Calculations on rhombohedral Pd₄SeS₇ (#146) with r²SCAN yield an atomic volume of 17.7 A^3/atom. With GGA-PBEsol, we obtain for an Ag-on-Pb substitution (next to 1 S and 5 Se) in tetragonal Pb₂SeS (#129) (substitution level 1/16) (remark: doubtful) an energy of substitution of 1.24 eV. With HSE, we obtain for Zn substituting for Au (next to 6 Au and 6 Cu) in Au7Cu2 (P-31m) (1 in 21) a DOS within ~0.4 eV of E_F of 0.252 states/eV per atom. Calculations on monoclinic BaTiS₄ (#15) with HSE yield an atomic volume of 27.9 A^3/atom.